Simulation summary

r²SCAN predicts that B20 RuGe (uniaxial [111] strain of +2%, laterally clamped) has a ⟨dNN⟩ of 2.458 Å, a shortest Ru–neighbor distance in the first coordination shell of 2.452 Å and a longest Ru–neighbour distance in the first coordination sphere of 3.027 Å.

MS-PBEl gives hexagonal GaInSc4N2 (P-6m2) a V/N of 16.7 Å^3/atom.

HSE06 predicts that tetragonal ZnCu2GeTe4 (I-42m) (under uniaxial strain of +1.5% in the [100] direction) has a computed band-gap energy of 0.48 eV.

HSE06 predicts that trigonal SnPb2S2Te (P-3m1) (at 4 gigapascals) has a computed direct band gap of 0.308 eV.